DFT results

* P4S9 in P21/c: r2SCAN+rVV10 bulk modulus 10 GPa